First-principles data

r²SCAN gives the HfTi₂Mn₈Zn(001) surface in Cm a surface energy of 1.77 J/m2.